First-principles data

Calculations on orthorhombic La2GaTe (Cmcm) with PBEsol yield a θD^el of 221.4 K.